First-principles data

Calculations on Ta2Nb5Mo [I4/mmm, #139] with r²SCAN yield a states at the Fermi level of 1.21 per eV per atom. Calculations on ScPd2Au8 [C2/m, #12] with r²SCAN yield a plasma frequency of 4.42 eV, a rms Fermi velocity of 5.71 ×10⁵ m/s, a resistivity times mean free path of 15.3 ×10⁻¹⁶ Ω m², a lowest plasma frequency of 4.08 eV, a highest plasma frequency of 4.66 eV and a resistivity times mean free path along best axis of 13.5 ×10⁻¹⁶ Ω m². Calculations on Ti2Co7 [Fmmm] with r²SCAN yield a field gradient Vzz (Ti) of 2.13 ×10²¹ V/m², a field gradient's asymmetry (Ti) of 0.80, a quadrupole coupling size (Ti) of 12.7 MHz and a highest NQR line (Ti) of 2.54 MHz. With HSE06, we obtain for Cu3(P2O7)2 [P21/c] a calculated least direct gap of 0.37 eV.